GAM run on hexagonal Ba2Ga3Si (space group P-6m2), (11-20) facet, 6.5 Å film (remark: doubtful: it includes the strain energy of another functional's geometry) finished: γ_surf = 0.56 J m⁻²
HSE06 run on orthorhombic MgGaNO (space group Pca21), (100) facet, 14.0 Å film finished: mean nearest-neighbor separation = 1.907 Å, z_max − z_min of the slab's atomic positions = 12.26 Å, shortest interatomic distance = 1.789 Å